compound, symmetry, case, theory, remark, result
Al3YN4, Cm, "P on the Al site, alloy with ordered site occupancy, 2a crystallographic site with 4 adjacent nitrogen atoms, 1.96 Å away on average", HSE06 hybrid DFT, this charge state isn't settled, nearest-neighbor P-N distance (charge state +2) 1.68 Å; phosphorus displacement from the lattice site in the +2 charge state 0.16 Å; nearest-neighbor P-N distance (charge state 0) 1.72 Å; phosphorus displacement from the lattice site in the 0 charge state 0.34 Å; nearest-neighbor P-N distance (charge state -2) 1.86 Å; phosphorus displacement from the lattice site in the -2 charge state 0.51 Å
ordered Sc0.125Al0.875N, Cm, "interstitial P atom, atomically ordered alloy", r2SCAN meta-GGA, the guest may have taken a host atom's site; this charge state isn't settled, nearest-neighbor P-N distance (charge state +5) 1.65 Å; nearest-neighbor P-Al distance (charge state -3) 2.19 Å